{"compound": "orthorhombic PW", "system": "-1% uniaxial deformation along [100]", "method": "GGA-PBE", "density of states within about 0.2 eV of the Fermi level [states/eV per atom]": 0.412, "energy relative to the unstrained cell [meV/atom]": 1.101, "uniaxial stress, positive in tension [GPa]": -2.479}
{"compound": "NiSi", "space_group": "Fm-3m", "method": "r²SCAN", "density of states within about 0.2 eV of the Fermi level [states/eV per atom]": 0.558, "mean Fermi velocity [10⁵ m/s]": 8.355, "energy relative to the P213 structure [meV/atom]": 488.1}
{"compound": "Al2BaO6Sn", "space_group": "P4/mmm", "method": "GGA-PBE", "remark": "doubtful", "density of states within about 0.2 eV of the Fermi level [states/eV per atom]": 0.165}
{"compound": "AgCu5Pt2", "space_group": "Cmmm", "system": "-1.5% (010) biaxial strain", "method": "GGA-PBEsol", "remark": "doubtful", "density of states within about 0.2 eV of the Fermi level [states/eV per atom]": 0.378}
{"compound": "Cu2LuSi2", "space_group": "I4/mmm", "method": "MS2", "density of states within about 0.2 eV of the Fermi level [states/eV per atom]": 0.190}
{"compound": "Al2CGeMg", "space_group": "P3m1", "method": "GGA-PBEsol", "density of states within about 0.2 eV of the Fermi level [states/eV per atom]": 0.207}
{"compound": "WC-type CCr", "space_group": "P-6m2", "system": "-3% (0001) biaxial strain", "method": "GGA-PBE", "density of states within about 0.2 eV of the Fermi level [states/eV per atom]": 0.291, "mean Fermi velocity [10⁵ m/s]": 3.907, "energy relative to the unstrained cell [meV/atom]": 33.28, "mean in-plane stress, positive in tension [GPa]": -22.36}
{"compound": "CdCu", "space_group": "Pm-3m", "system": "+0.5% (001) biaxial strain", "method": "LAK", "density of states within about 0.2 eV of the Fermi level [states/eV per atom]": 0.262, "mean Fermi velocity [10⁵ m/s]": 14.36, "energy relative to the unstrained cell [meV/atom]": 0.319, "mean in-plane stress, positive in tension [GPa]": 0.772}